Crystal; Symmetry; Case; Method; Result
rhombohedral ordered Cd0.5Zn0.5O; R3m; fixed MgZnO2 cell; GGA-PBE; "mean nearest-neighbor separation 1.944 Å; average distance from the Cd site to its 4 nearest neighbors 2.093 Å"
rhombohedral Sn2PbSi; R3m; fixed Sn2GeSi cell; GGA-PBEsol; "mean nearest-neighbor separation 2.558 Å; average distance from the Pb site to its 4 nearest neighbors 2.626 Å"